DFT results

At the RPBE on r²SCAN geometries level, an interstitial Ge atom (Geᵢ) in Ni₃Si (Pm3̄m, cubic) (remark: not checked against measurements; it pushes an atom of Si off its site) shows an E_sol(Ge) vs. bulk Ge of 3.31 eV.